hydroxylated α-Al2O3(0001), with 15.3 bridging OH per nm², band of the Hf-O stretch of O bonded to two Al and Hf (mixed with the skeletal bend at Al bonded to six O; Al-O stretch of O bonded to two Al and Hf; one mode per cell) at the reacting site after the step O-HfCl3* + H2O → O-HfCl2(OH)* + HCl (earlier: HfCl4 binds at O-H and loses Cl as HCl), 1.4 nm² cell / r2SCAN+rVV10 (remark: not checked against measurements; the product may have lower forms) / IR intensity per cell with the field normal to the surface: 100 km/mol
outward diffusion of H at the Al-terminated Al3Ta(110) surface, 1.4 H atoms/nm², from its most stable site 2.15 to 4.3 Å deep to that up to 2.15 Å deep / rev-vdW-DF2 (remark: not checked against measurements) / overall energy barrier without zero-point correction: 0.34 eV / ΔE_ZPE (transition state minus initial state): 0 eV / attempt frequency ν0 (T = 300 °C): 7.4e+12 s⁻¹